Computed values

Rh(111) (clean surface), S atom (bonded to H and C, and to 2 Rh of the surface) of intact adsorbed EtSH, θ = 1.01 nm⁻² by r²SCAN on r²SCAN+rVV10 geometries (remark: at best metastable, as a reacted form is lower) -> Bader atomic charge q(S) in the electronic ground state 0.07 e, Q_Bader of S (final state, incl. core-hole charge) -0.18 e, Bader electron gain ΔN of the adsorbate in response to core ionization (overestimates the transferred charge) 0.83